Simulation summary

| Formula | Space group | Case | Theory | Remark | Result |
|---|---|---|---|---|---|
| Co | P63/mmc | cleavage on the (01-12) plane, cut between atomic planes 0.97 Å apart | GGA-PBEsol | - | cohesive stress at a rigid separation of 0.15 Å 20.6 GPa; cohesive stress at a rigid separation of 0.3 Å 31.5 GPa; cohesive stress at a rigid separation of 0.45 Å 36.6 GPa; cohesive stress at a rigid separation of 0.6 Å 37.7 GPa; cohesive stress at a rigid separation of 0.8 Å 35.8 GPa; cohesive stress at a rigid separation of 1.05 Å 31.0 GPa |
| Zn_i in amorphous ZrSiO4 | - | charge +2, Fermi level at mid-gap, mean over cells' lowest sites | HSE06 on r2SCAN geometries | not checked against measurements; a learned potential made the glass | solution energy relative to a free zinc atom -2.34 eV |
| otherwise clean Si(001)-2×1 with its in-plane lattice constant strained by +1.5% | - | reaction SiH2Cl* → SiH2* + Cl* (decomposition of an adsorbed fragment; the group's Cl moves to a surface Si atom that is three or more bonds from its site, and its Si atom bonds to a surface Si atom that is two bonds from its site) at the two atoms of one dimer (Si-SiH2Cl and Si-Cl), 2.44 nm² cell | transition-state theory on RPBE//r2SCAN+rVV10 | r2SCAN+rVV10 missed its lab check on barriers; a state with two lone dangling bonds may have a lower, spin-polarized form; the reference surface relaxed to a lower form | log10[k(400 °C)/s⁻¹] 6.3; log10[k(600 °C)/s⁻¹] 7.6; log10[k(800 °C)/s⁻¹] 8.4; log10[k(1000 °C)/s⁻¹] 9.0 |
| gas-phase dissociative ionization e⁻ + Mg(NEtMe)2 → Mg(NEtMe) + NEtMe⁺ (rearranged) + 2 e⁻ | - | - | r2SCAN-D4//ωB97X-D3(BJ) | not checked against measurements | thermodynamic energy threshold E_thr at 0 K 8.08 eV |
| polar orthorhombic (Pca21) ZrO2 with Sr on 6.25% of the cation sites and Mo on 6.25% of the cation sites | - | stress-free, one quasi-random Zr28Sr2Mo2O64 cell, uniform polarization reversal with oxygen crossing the cation planes, through Pbcm | r2SCAN+rVV10 | not checked against measurements | polarisation switching barrier 108.1 meV per formula unit; relative energy of the reversed state (initial state = 0, dopants not redistributed) 3.6 meV per formula unit; spontaneous polarization Ps (half the switched charge along c) 68.8 μC/cm2 |
| WSi2 | - | [1-11] step on the (110) surface, C11b structure, unreconstructed, one layer high, from the vicinal (4 3 -1) surface with terraces 13.7 Å wide, lowest-energy edge termination in PBEsol at midway chemical potentials, whose least coordinated atom is Si with 5 neighbours, stoichiometric | LDA on rescaled PBEsol geometries | such dipoles came out smaller than the few measured ones | step-edge dipole p_step per unit cell along the step (positive if the work function drops) -0.146 D |
| reaction 31 Ni(acac)2(g) + 12 SiHCl3(g) + 43 H2(g) → Ni31Si12(s) + 62 CH2CCHCCH(g) + 36 HCl(g) + 124 H2O(g) | - | acac: acetylacetonate | optB88-vdW//rev-vdW-DF2 | this method missed its lab check, putting depositions too far uphill | ΔE_rxn (electronic) 247.82 eV; Gibbs free energy change at 200 °C for gaseous reactants and products each at 1 bar 122.34 eV; Gibbs free energy change at 300 °C for gaseous reactants and products each at 1 bar 97.83 eV; Gibbs free energy change at 400 °C for gaseous reactants and products each at 1 bar 73.55 eV |
| 4H-SiC | P63mc | C on Si's site next to N on C's site, 4H polytype, charge 0, spin 1/2, on the hexagonal site of C and the quasi-cubic site of Si, about Cs symmetry, nucleus: C with 4 Si at 1.88 to 1.90 Å, 4.41 Å from the atom with the most spin | r2SCAN on HSE06 geometries | - | net unpaired spin inside the atomic Voronoi polyhedron 0.018 electrons |
| Nb2N | P-31m | vacancy-mediated osmium diffusion, on Nb's site, paired with a vacancy of Nb | RPBE on r2SCAN geometries | not checked against measurements | solute–vacancy binding energy (positive = attractive) 0.51 eV |
| initially bare diamond(100), with symmetric dimers (2×1), after adsorbing 1.0 HCl per nm² | - | 1.01 nm² cell | r2SCAN+rVV10 | from a provisional projection; r2SCAN+rVV10's magnetism here may be an artefact | mean ICOHP of the intact C–C back bonds before modification, for surface C bonded to 1 Cl of the added atoms -12.84 eV; average back-bond ICOHP to C after surface modification (unbroken bonds, surface C with 1 added Cl) -10.24 eV |
| NbSi2 | P6222 | rhenium incorporated on the silicon sublattice | r²SCAN | not checked against measurements | Re impurity formation energy, referenced to bulk Re and bulk Si 2.57 eV |
| AlN | - | lithium–silicon complex (Li_Al–Si_Al), charge -1, C1 symmetry | HSE06 at r2SCAN's lattice | - | defect bond length d_Si-N (shortest) 1.706 Å |
| monoclinic HfO2 | P21/c | Ba on Hf's site next to Zr on Hf's site, charge -1, spin 1/2, about C1 symmetry | PBEsol on HSE06 geometries | this charge is never the stable one | sum of Ba atomic spin populations 0.03 electrons; sum of Hf atomic spin populations -0.01 electrons; sum of O atomic spin populations 0.99 electrons; sum of Zr atomic spin populations 0.00 electrons |
| a-In–Ga–Zn–O with cation ratio In:Ga:Zn = 1:3:6 | - | O atom (bonded to 2 Ga and 1 Zn at 1.84 to 2.01 Å), defect-free, quenched sample 8 | r²SCAN | such values missed their lab check; a learned potential made the glass | NQCC C_Q for ¹⁷O 5.15 MHz; quadrupolar asymmetry 0.59 |
| CuInP2S6-type monolayer of CuGaP2Se6 at the transition state of uniform reversal with its dipole opposite to the polar form's | - | the polar form is taken with its dipole pointing up, in an applied vertical field D/ε0, positive upward, atoms held fixed | r2SCAN+rVV10 | not checked against measurements | energy relative to its polar form at -2 V/nm 75.98 meV per 10-atom cell; energy relative to its polar form at -1 V/nm 82.67 meV per 10-atom cell; energy relative to its polar form at -0.4 V/nm 86.75 meV per 10-atom cell; energy relative to its polar form at 0 V/nm 89.49 meV per 10-atom cell; energy relative to its polar form at 0.4 V/nm 92.26 meV per 10-atom cell; energy relative to its polar form at 1 V/nm 96.46 meV per 10-atom cell |
| amorphous In-Ga-Zn oxide (In:Ga:Zn = 1:4:1) | - | O atom (neighbours Ga at 1.88 Å (which has 5 O), Zn at 1.95 Å (4 O), Zn at 2.00 Å (4 O), In at 2.42 Å (6 O)), defect-free, quenched sample 3 | r2SCAN ΔSCF | not checked against measurements; a learned potential made the glass | oxygen 1s core-level binding energy minus its mean value in the film without defects -0.52 eV |
| Mg_S in free-standing monolayer 2H-MoS2 | - | - | HSE | such sites, shapes and spins missed their lab check | total spin magnetisation (q = +2) 0.0 Bohr magnetons; shortest Mg–S bond length, charge state +2 2.55 Å; Bader charge on Mg (q = +2) 1.57 e; total spin magnetisation (q = +1) 1 Bohr magnetons; shortest Mg–S bond length, charge state +1 2.62 Å; Bader charge on Mg (q = +1) 1.55 e |
| Pt | Fm-3m | vacancy-trapped sulfur, vacancies in equilibrium, under 1 bar of S2, if no compound forms | RPBE on rescaled r2SCAN geometries | not checked against measurements; run without spin, though r2SCAN would give the crystal moments | log10 of the equilibrium concentration of dissolved S in atoms per host atom at 100 °C -13.6; log10 of the equilibrium concentration of dissolved S in atoms per host atom at 400 °C -9.2; log10 of the equilibrium concentration of dissolved S in atoms per host atom at 800 °C -7.2 |
| Ni3Si | Pm-3m | gold interstitial migration | RPBE on r2SCAN geometries | not checked against measurements | activation energy for migration in three dimensions 1.36 eV; transition-state solution energy of Au, highest saddle, vs. elemental bulk Au 5.54 eV |
| free-standing (001) slab of antipolar orthorhombic (Pbca) Hf0.5Zr0.5O2 with 6 cation layers | - | indexed on a 10.0 × 5.2 × 5.1 Å cell, Hf and Zr in alternate planes, bare, doped with 2 Gd for Hf and 1 O vacancy per 53 Å² cell, dopants in the outermost cation layer | one-shot HSE06 on r2SCAN+rVV10 orbitals and geometries | not checked against measurements; includes a lasting rearrangement of the host; the k-mesh can miss a band edge; 4f levels left out | ionisation energy at the face closer to the dopants 7.55 eV; energy from the valence band maximum to the vacuum level at the far face 7.72 eV; E_vac − E_CBM at the surface near the dopants 2.54 eV; χ (surface far from the dopants) 2.71 eV; calculated VBM–CBM gap (counting any surface states) 5.01 eV |
| sapphire (Al2O3) | - | carbon–yttrium complex (C_Al–Y_Al), charge +2, spin 1/2, about C1 symmetry, nucleus: C with 3 O at 1.29 to 1.30 Å, part of the defect, 2.99 Å from the atom with the most spin | PBEsol on HSE06 geometries | - | A_iso(¹³C) -0.09 MHz; anisotropic ¹³C HFC A_aniso (A∥ = A_iso + 2A_aniso) 0.47 MHz; net unpaired spin inside the atomic Voronoi polyhedron 0.000 electrons |
| [Zr(C4H3O6)(OH)2(H2O)2]- in aqueous media | - | pentagonal bipyramidal, singlet, ligand bound by 1 alcohol O, 1 alcohol OH and 1 carboxyl O, protonated at coordinated alcohol O; ligand, in any protonation state: L-tartrate | B3LYP-D4/C-PCM with 12 explicit outer waters | - | mean Zr–O bond length (alcohol O of the ligand) 2.098 Å; avg. d(Zr–O_carboxyl) 2.211 Å; mean bond length from Zr to the ligand's alcohol OH 2.384 Å; mean Zr–OH bond distance 2.056 Å; ⟨r(Zr–OH2)⟩ 2.276 Å; number of hydrogen bonds donated to outer-sphere water molecules 4 |
| unsaturated bond on a Ge atom bonded to three other Ge atoms, close to the interface of HfO2 on Ge(001) | - | 0.7 Å into the Ge from interface 2, the lower (001) face of Ge against HfO2, total charge 0, reaction: Ge• + HCl → Ge-Cl + H | HSE | one path at one site in one model; an end point may not be fully relaxed; not checked against measurements | reaction energy at infinite separation of reactants and products 0.98 eV |
| Ti_3 on clean tetragonal W2N(001) (β-Mo2N structure) | - | lowest form found, unreacted with the surface | r2SCAN+rVV10 | this method missed its lab check; the intact adatom is only metastable; rests on an intact structure that is metastable against reacting with the surface; the program warned about an electronic state; the slab's magnetism may be an artefact; the surface is metastable, as it has a lower form | average adatom–adatom binding energy per atom of the cluster, isolated-adatom reference (positive = attractive) 0.19 eV; energy to remove one atom from the cluster as an isolated adatom 0.40 eV |
| zinc-blende GaP | F-43m | interstitial Ga, net spin 0 μB at charge +1 and 1 μB at charge 0 | HISS | one charge is never the lowest (negative U); one vibration describes it poorly; from an extrapolated curve; such values missed their lab check | Huang–Rhys S of the final charge state 0 after a vertical transition at the geometry of charge state +1 61 |
| InGaZnO4 | P2/m | nitrogen–nitrogen complex (N_O–N_O), Ga and Zn ordered in rows, charge +1, spin 1/2, on the O site with 2 Ga and 2 Zn at a mean 1.99 Å and the O site with 2 Ga and 2 Zn at a mean 1.99 Å, about C2h symmetry, nucleus: O with 2 Ga at 1.88 to 2.16 Å and 2 Zn at 1.97 to 1.99 Å, 3.32 Å from the atom with the most spin, mean of 4 alike | r2SCAN on HSE06 geometries | in a test radical the isotropic part was over 25% off the all-electron value | isotropic ¹⁷O hyperfine constant A_iso -3.49 MHz; axial component of the ¹⁷O hyperfine tensor, (A∥ − A_iso)/2 -1.77 MHz |
| amorphous SiO2 with 4.1 OH per nm² | - | Ge atom (in GeH2; bonded to 2 H, and to 2 O of the surface) of the adsorbed product of the step O-H* + O-GeH3* → (O)2GeH2* + H2 (earlier: Ge2H6 binds at O-H and loses GeH3 as GeH4; GeH3 = germyl), coverage 0.69 per nm² | PBEsol ΔSCF on r2SCAN+rVV10 geometries | its lab check passed, but had no case like this; one small patch, and a learned potential made the glass; the surface is metastable, as it has a lower form; a 3p hole stands in for the 3d one; the product may have lower forms | Ge 3d5/2 binding energy (referenced to the vacuum level of the adsorbate-free surface, calibrated to one measured line) 37.72 eV |
| CoSi | P213 | B20 structure, in shear on (001) along [100], other stresses relaxed | RPBE | the same calculation in r2SCAN missed its lab check | ideal shear strength (first maximum of the true stress) 16.0 GPa |
| Ti substituting for Ru at the Σ5 (210)[001] symmetric tilt grain boundary in CsCl-type RuAl | - | 0.84 solute atoms per nm² | r²SCAN | - | minimum Ti-Ru distance 2.47 Å; minimum Ti-Al distance 2.60 Å; solute-induced expansion normal to the boundary (relative to the clean boundary) -0.01 Å |
| the aqueous cleavage of the Sn-O bond of Sn(OH)3-OSn(OH)3 (a cluster model of SnO2) by water | - | 3 further explicit waters, in pure water, hydrolysis | PBE0-D3(BJ)/SMD//B3LYP-D4 | this method missed its lab check; the metal has fewer neighbors than in many solids, so may react far more easily than its film; the metal may hold too few waters; ωB97M-V's barriers on metals are below measured ones; forms with a further bridge, which can be much lower, were left out | Gibbs energy of activation at 25 °C taken as the largest increase from the reactants or any preceding minimum 44.1 kJ mol⁻¹; log10 of the Eyring rate constant per bond (s⁻¹) in pure water at 25 °C 5.1 |
| H3O⁺-mediated Si–O bond hydrolysis in Si(OSiH3)F2–OSiH3 (SiO2 cluster model) in aqueous solution | - | 6 further explicit waters, etchant at 1 mol/L, associative path | r2SCAN-D4/SMD//B3LYP-D4 | this method missed its lab check; probably too high, as the hydronium must stay beside the bond | Gibbs energy of activation at 25 °C taken as the largest increase from the reactants or any preceding minimum 56.1 kJ mol⁻¹; common logarithm of the transition-state theory (TST) rate per bond per second in 1 molar etchant at 25 °C 3.0 |
| MgO | - | migration of the S_O–Vac_O pair, path: the lowest for long-range travel, charge 0 | r²SCAN | not checked against measurements | diffusion barrier 4.99 eV |